First-principles data

We ran HISS on interstitial O near the interface of amorphous Al2O3 on amorphous SiO2 (2.0 Å into the amorphous Al2O3 from interface 1, bonded to 3 Al at charge +2, bonded to 4 Al at charge -2) (remark: one site in one model; a metastable level in HSE06; includes a wider rearrangement of the stack; not converged with the cell's size; an unsure charge correction; the same calculation in HSE06 missed its lab check) and found that its defect level (-1/-2) above E$_{V}$ of a-Al$_{2}$O$_{3}$ is 1.35 eV.